First-principles data

We ran PBEsol ΔSCF on r²SCAN+rVV10 geometries on a C atom (bonded to 2 H, C and Al; one of 2 alike) of gaseous chlorodiethylaluminium (AlEt2Cl) (isolated molecule) (remark: its lab check passed, but lacked some of these elements) and found that its C 1s ionization potential (IP, relative to vacuum, aligned to one experimental line) is 289.92 eV and its XPS chemical shift of C 1s vs. C bonded to 4 H in CH<sub>4</sub>(g) is -0.92 eV.
When a C atom (in C6H6N; bonded to N and 2 C, and to Mo of the surface) of the adsorbed product of the step aniline → NHPh* + H* (aniline dissociates at a bond to H) on clean Mo(110) (coverage 0.89 per nm²) is calculated with RPBE ΔSCF on r²SCAN+rVV10 geometries (remark: its lab check passed, but had no case like this; the product may have lower forms), the binding energy E<sub>b</sub> of the carbon 1s level with respect to the Fermi energy after calibration to one experimental line is 285.19 eV.
We ran RPBE ΔSCF on r²SCAN+rVV10 geometries on a C atom (in C12H13Ru; bonded to H, 2 C and Ru, and to Ru of the surface) of reacted (benzene)(1,3-cyclohexadiene)ruthenium (split into C12H13Ru (on Al and Ru) and H (on Ru)) on RuAl(110) (clean surface) (coverage 1.00 per nm²) (remark: its lab check passed, but had no case like this; other products may be lower) and found that its binding energy E<sub>b</sub> of the carbon 1s level with respect to the Fermi energy after calibration to one experimental line is 284.68 eV.
We ran HSE06 ΔSCF on r²SCAN+rVV10 geometries on a C atom (bonded to H and 2 N; C-N 1.33 Å) of intact adsorbed 1,2,4-triazole on hydroxyl-covered monoclinic HfO<sub>2</sub>(-111) with OH densities of 2.3 nm⁻² (terminal) and 2.3 nm⁻² (bridging) (coverage 0.76 per nm²) (remark: its lab check passed, but had no case like this) and found that its C 1s core-electron binding energy (CEBE) from the adsorbate-free substrate's vacuum level on a scale anchored to one measured line is 292.23 eV.
We ran r²SCAN ΔSCF on r²SCAN+rVV10 geometries on a C atom (bonded to 3 H and Si; one of 3 alike) of intact adsorbed SiMe3(OMe) on (2×2) phase of fcc-site O on Ir(111) at 1/4 ML coverage (coverage 0.98 per nm²) (remark: its lab check passed, but had no case like this; a bond of the surface opens; the hole is probably overscreened in this small cell) and found that its binding energy E<sub>b</sub> of the carbon 1s level with respect to the Fermi energy after calibration to one experimental line is 284.39 eV.
We ran r²SCAN ΔSCF on r²SCAN+rVV10 geometries on a C atom (bonded to H and 2 O) of intact adsorbed HCOOH on clean Rh(111) (coverage 1.01 per nm²) (remark: at best metastable, as a reacted form is lower) and found that its binding energy E<sub>b</sub> of the carbon 1s level with respect to the Fermi energy after calibration to one experimental line is 287.52 eV.
We ran HSE06 ΔSCF on r²SCAN+rVV10 geometries on a C atom (in C7H12NZr; bonded to H, 2 C and Zr; one of 5 alike) of the adsorbed product of the step O-Zr(C5H5)(NMe2)2* → O-ZrH(C5H5)(NMe2)* + MeN=CH2 (earlier: ZrCp(NMe2)3 binds at O-H and loses NMe2 as HNMe2) on (101) surface of α-cristobalite SiO<sub>2</sub> with a single-silanol density of 4.9 nm⁻² (coverage 0.61 per nm²) (remark: its lab check passed, but had no case like this; the product may have lower forms) and found that its C 1s core-electron binding energy (CEBE) from the adsorbate-free substrate's vacuum level on a scale anchored to one measured line is 290.49 eV.
When a C atom (in a molecule with no bond to the surface; bonded to 3 H and C) of intact adsorbed acetic acid on Si(100)-(2×1), with one OH and one H on each dimer, and every OH on the same side of the row (coverage 0.85 per nm²) is calculated with HSE06 ΔSCF on r²SCAN+rVV10 geometries (remark: at best metastable, as a reacted form is lower), the C 1s core-electron binding energy (CEBE) from the adsorbate-free substrate's vacuum level on a scale anchored to one measured line is 290.25 eV.
We ran HSE06 ΔSCF on r²SCAN+rVV10 geometries on a C atom (in a molecule with no bond to the surface; bonded to H, N and C; one of 2 alike) of intact adsorbed pyrrole on amorphous Al<sub>2</sub>O<sub>3</sub> with a surface OH density of 7.2 nm⁻² (coverage 0.90 per nm²) (remark: one small patch, and a learned potential made the glass; the surface is metastable, as it has a lower form; a bond of the surface opens) and found that its C 1s core-electron binding energy (CEBE) from the adsorbate-free substrate's vacuum level on a scale anchored to one measured line is 289.79 eV.
We ran PBEsol ΔSCF on r²SCAN+rVV10 geometries on a C atom (in C3H9Si; bonded to 3 H and Si; one of 3 alike) of reacted SiMe3Cl (split into C3H9Si (on Si) and Cl (on Si)) on bare NiSi(010), in the setting Pnma, whose b is the shortest axis (coverage 0.89 per nm²) (remark: its lab check passed, but had no case like this; the thin slab distorts; the surface is metastable, as it has a lower form; other products may be lower) and found that its binding energy E<sub>b</sub> of the carbon 1s level with respect to the Fermi energy after calibration to one experimental line is 283.63 eV.
When a C atom (in C2H5Zn; bonded to 3 H and C) of the adsorbed product of the step O-H* + ZnEt2 → O-ZnEt* + C2H6 on hydroxylated anatase TiO2(001), with 4.7 terminal OH per nm² (coverage 0.78 per nm²) is calculated with HSE06 ΔSCF on r²SCAN+rVV10 geometries (remark: its lab check passed, but had no case like this; the real surface's full reconstruction is left out; the product may have lower forms), the C 1s core-electron binding energy (CEBE) from the adsorbate-free substrate's vacuum level on a scale anchored to one measured line is 289.60 eV.
We ran PBEsol ΔSCF on r²SCAN+rVV10 geometries on a C atom (in CH3; bonded to 3 H, and to N of the surface) of reacted InMe3 (split into CH3In (on Ga and N), CH3 (on N) and CH3 (on Ga)) on bare GaN(10-10) (coverage 1.01 per nm²) (remark: its lab check passed, but had no case like this; other products may be lower) and found that its C 1s core-electron binding energy (CEBE) from the adsorbate-free substrate's vacuum level on a scale anchored to one measured line is 290.69 eV.
We ran HSE06 ΔSCF on r²SCAN+rVV10 geometries on a C atom (in C2H5S; bonded to 3 H and C) of reacted EtSH (split into C2H5S (on N and Si) and H (on Si)) on bare β-Si<sub>3</sub>N<sub>4</sub> (0001) surface (coverage 0.67 per nm²) (remark: its lab check passed, but had no case like this; the surface is metastable, as it has a lower form; other products may be lower) and found that its C 1s core-electron binding energy (CEBE) from the adsorbate-free substrate's vacuum level on a scale anchored to one measured line is 290.79 eV.
When a C atom (in C8H10O2Ru; bonded to 3 H and C; 3.3 Å above the adsorbate-free surface's top heavy atom) of the adsorbed product of the step Ru(dmbd)(CO)3 → Ru(dmbd)(CO)2* + CO* (dmbd = 2,3-dimethylbutadiene) on bare TiN(100) (coverage 0.86 per nm²) is calculated with r²SCAN ΔSCF on r²SCAN+rVV10 geometries (remark: its lab check passed, but had no case like this; the product may have lower forms), the binding energy E<sub>b</sub> of the carbon 1s level with respect to the Fermi energy after calibration to one experimental line is 285.41 eV.
When a C atom (bonded to 3 H and C) of intact adsorbed EtOH on amorphous InGaZnO<sub>4</sub> with a surface OH density of 6.9 nm⁻² (coverage 0.86 per nm²) is calculated with HSE06 ΔSCF on r²SCAN+rVV10 geometries (remark: its lab check passed, but had no case like this; one small patch, and a learned potential made the glass; the surface is metastable, as it has a lower form), the C 1s core-electron binding energy (CEBE) from the adsorbate-free substrate's vacuum level on a scale anchored to one measured line is 289.94 eV.
When a C atom (bonded to 2 H, C and Al; one of 2 alike) of intact adsorbed AlEt3 on bare NiAl(110) (coverage 1.08 per nm²) is calculated with r²SCAN ΔSCF on r²SCAN+rVV10 geometries (remark: its lab check passed, but had no case like this), the binding energy E<sub>b</sub> of the carbon 1s level with respect to the Fermi energy after calibration to one experimental line is 282.87 eV.
We ran RPBE ΔSCF on r²SCAN+rVV10 geometries on a C atom (bonded to H, O and 2 C) of intact adsorbed iPrOH on clean W(110) (coverage 0.88 per nm²) (remark: its lab check passed, but had no case like this) and found that its binding energy E<sub>b</sub> of the carbon 1s level with respect to the Fermi energy after calibration to one experimental line is 286.79 eV.
We ran HSE06 ΔSCF on r²SCAN+rVV10 geometries on a C atom (bonded to 3 H and C; one of 2 alike) of intact adsorbed acetylacetone (enol) on MgO(100) (clean surface) (coverage 0.71 per nm²) (remark: at best metastable, as a reacted form is lower) and found that its C 1s core-electron binding energy (CEBE) from the adsorbate-free substrate's vacuum level on a scale anchored to one measured line is 290.54 eV.
We ran r²SCAN ΔSCF on r²SCAN+rVV10 geometries on a C atom (in C2H6N; bonded to 3 H and N; one of 2 alike) of the adsorbed product of the step SiMe3(NMe2) → SiMe3* + NMe2* on bare Ru(0001) (coverage 0.99 per nm²) (remark: its lab check passed, but had no case like this; the product may have lower forms) and found that its binding energy E<sub>b</sub> of the carbon 1s level with respect to the Fermi energy after calibration to one experimental line is 285.11 eV.
When a C atom (bonded to H and 2 C) of gaseous acetylacetone (enol) (Hacac) (isolated molecule) is calculated with r²SCAN ΔSCF on r²SCAN+rVV10 geometries, the C 1s ionization potential (IP, relative to vacuum, aligned to one experimental line) is 290.14 eV, the XPS chemical shift of C 1s vs. C bonded to 4 H in CH<sub>4</sub>(g) is -0.70 eV, the initial-state contribution to the C 1s core-level shift relative to C bonded to 4 H in gas-phase CH<sub>4</sub> is 0.50 eV and the screening contribution to the C 1s binding energy shift with respect to C bound to 4 H atoms in gaseous CH<sub>4</sub> is -1.20 eV.
We ran r²SCAN ΔSCF on r²SCAN+rVV10 geometries on a C atom (in C5HF6O2; bonded to O and 2 C) of reacted hexafluoroacetylacetone (enol) (split into C5HF6O2 (on Ga and O) and H (on O)) on bare β-Ga<sub>2</sub>O<sub>3</sub> (010) surface (coverage 0.73 per nm²) (remark: its lab check passed, but had no case like this; the surface is metastable, as it has a lower form; other products may be lower; less sure, as electrons probably drifted into a level that the hole pulls down) and found that its C 1s core-electron binding energy (CEBE) from the adsorbate-free substrate's vacuum level on a scale anchored to one measured line is 293.44 eV.
We ran PBEsol ΔSCF on r²SCAN+rVV10 geometries on a C atom (in C2H3O; bonded to 3 H and C) of reacted acetic acid (split into C2H3O (on Co and Si) and OH (on Si)) on bare CoSi2(111), ending in a Si-Co-Si trilayer (coverage 0.91 per nm²) (remark: its lab check passed, but had no case like this; other products may be lower) and found that its binding energy E<sub>b</sub> of the carbon 1s level with respect to the Fermi energy after calibration to one experimental line is 284.40 eV.
When a C atom (in C2H6N; bonded to 3 H and N; one of 2 alike) of reacted SiMe2(NMe2)2 (split into C4H12NSi (on Ge and Si) and C2H6N (on Si)) on p(2×2) asymmetric-dimer phase of clean Si<sub>0.5</sub>Ge<sub>0.5</sub>(100) (coverage 0.82 per nm²) is calculated with PBEsol ΔSCF on r²SCAN+rVV10 geometries (remark: its lab check passed, but had no case like this; one random arrangement of the alloy; other products may be lower), the C 1s core-electron binding energy (CEBE) from the adsorbate-free substrate's vacuum level on a scale anchored to one measured line is 290.27 eV.
When a C atom (in C3H7ClSi; bonded to 2 H, C and Si) of reacted Si(nPr)Cl3 (split into C3H7ClSi (on Co) and 2 × Cl (on Co)) on clean Co(0001) (coverage 1.19 per nm²) is calculated with RPBE ΔSCF on r²SCAN+rVV10 geometries (remark: its lab check passed, but had no case like this; other products may be lower), the binding energy E<sub>b</sub> of the carbon 1s level with respect to the Fermi energy after calibration to one experimental line is 283.92 eV.